DFT results

Q: What does r2SCAN+rVV10 with HSE06 band edges give for a Nb-on-Cu antisite in potassium copper niobium selenide (KCu<sub>2</sub>NbSe<sub>4</sub>) (Ama2, no. 40) (site 4b at 0.25 0.39 0.25)?
A: The double donor level (2+/1+) above E<sub>v</sub> is 0.17 eV, the double donor level (2+/1+) below E<sub>c</sub> is 2.04 eV, the donor level (1+/0) above E<sub>v</sub> is 0.95 eV, the donor ionization energy (1+/0) is 1.26 eV, the acceptor ionization energy (0/1-) is 1.81 eV and the acceptor level (0/1-) below E<sub>c</sub> is 0.40 eV.

Task: estimate the DFT (r2SCAN) result for the (114) surface of Ni3Pt4Sn (I4/mmm) (ending in Ni3Pt4Sn over Ni3Pt4Sn).
Answer: work function 4.91 eV

Q: What does r2SCAN+rVV10 with HSE06 band edges give for Se on Cl's site in AcCl3 (P63/m) (remark: further charges may be stable)?
A: The ZPL (e⁻ capture at q = 0) is 3.61 eV, the relaxation energy for electron capture in charge state 0 is 0.91 eV, the mean phonon energy of the q → q − 1 electron-capture transition with q = 0 is 18 meV, the Huang–Rhys factor S (lower bound, electron capture, q = 0) is 50.2, the configuration-coordinate crossing-point barrier for electron capture by the 0 charge state is 1.99 eV and the vertical emission energy for radiative electron capture by the 0 state is 2.70 eV.

Q: What does r2SCAN with HSE06 band edges give for a substitutional N impurity at the O site in ringwoodite (magnesium orthosilicate)?
A: The unpaired-spin count for q = +1 is 2, the unpaired-spin count for q = 0 is 1 and the unpaired-spin count for q = -1 is 0.00.

Task: estimate the r2SCAN+rVV10 result for a neutral vacant O site in C<sub>4</sub>H<sub>8</sub>N<sub>2</sub>O<sub>3</sub> (P2<sub>1</sub>/c, no. 14) (site 4e at 0.02 0.2 0.75, O-rich).
Answer: formation energy E<sub>f</sub> 4.53 eV

Q: What does DFT (r2SCAN) give for the intermetallic Co<sub>2</sub>Pt<sub>3</sub> (101) surface (I4/mmm, no. 139) (top layer Co, then Pt)?
A: The isotropic part of the surface stress tensor (positive for tension) is 1.4 N/m.

Q: What does r2SCAN with HSE06 band edges give for an interstitial Cr atom in cubic scandia (remark: further charges may be stable)?
A: The unpaired-spin count for q = +5 is 1, the unpaired-spin count for q = +4 is 2, the unpaired-spin count for q = +3 is 3, the unpaired-spin count for q = +1 is 1 and the unpaired-spin count for q = 0 is 0.00.

Task: estimate the DFT (r2SCAN) result for the (001) surface of zinc molybdenum oxide (Zn<sub>3</sub>Mo<sub>2</sub>O<sub>9</sub>) (P2<sub>1</sub>/m, no. 11) (top layer O, then O and Mo).
Answer: isotropic part of the surface stress tensor (positive for tension) 1.2 N/m

Q: What does hybrid DFT (HSE06) give for the (001) surface of tantalum cobalt aluminum antimonide (Ta<sub>2</sub>Co<sub>2</sub>AlSb) (I-42d, no. 122) (top layer half a plane of Co, then Ta<sub>2</sub>AlSb, from the bulk band edges)?
A: The VBM depth below vacuum is 4.36 eV.

Q: What does hybrid DFT (HSE06) give for Hf on Ga's site next to Zr on Ga's site in β-Ga2O3 (C2/m)?
A: The E<sub>bind</sub> for Fermi level at the host's own trapped hole's level (positive means attraction) is -0.28 eV, the E<sub>bind</sub> for E<sub>F</sub> = E<sub>v</sub> + E<sub>g</sub>/2 (positive means attraction) is -0.28 eV, the E<sub>bind</sub> for n-type limit, E<sub>F</sub> = E<sub>c</sub> (positive means attraction) is -0.28 eV and the E<sub>bind</sub> for neutral pair from neutral constituents (positive means attraction) is -0.28 eV.

Q: What does r2SCAN with HSE06 band edges give for a S-on-Sn antisite in strontium tin sulfide (SrSnS<sub>3</sub>) (Pnma, no. 62) (remark: further charges may be stable)?
A: The transition level (2+/0) above E<sub>v</sub> is 0.94 eV and the transition level (2+/0) below E<sub>c</sub> is 0.67 eV.

Task: estimate the DD-RSH-CAM result for interstitial H in Li4SrP2 (R-3m).
Answer: transition level (1+/1-) above E<sub>v</sub> 1.06 eV and transition level (1+/1-) below E<sub>c</sub> 0.88 eV

Q: What does DFT (r2SCAN) give for the (110) surface of Zr3TiO (Pm-3m) (ending in half a plane of Zr over ZrTiO)?
A: The isotropic part of the surface stress tensor (positive for tension) is 1.9 N/m.

Task: estimate the DFT (r2SCAN) result for the intermetallic Ag<sub>8</sub>In (100) surface (I4/mmm, no. 139) (top layer half a plane of Ag<sub>2</sub>In, then 3 Ag).
Answer: isotropic part of the surface stress tensor (positive for tension) 1.1 N/m

Q: What does r2SCAN with HSE06 band edges give for a vacant O site in RbTmP<sub>4</sub>O<sub>12</sub> (P2<sub>1</sub>/c, no. 14) (site 4e at 0.16 0.71 0.1) (remark: 4f levels left out)?
A: The double acceptor level (1-/2-) above E<sub>v</sub> is 6.64 eV and the double acceptor level (1-/2-) below E<sub>c</sub> is 0.93 eV.

Q: What does hybrid DFT (HSE06) give for Au<sub>2</sub>GeS<sub>3</sub> (Cmc2<sub>1</sub>, no. 36)?
A: The calculated monolayer band gap is 2.34 eV.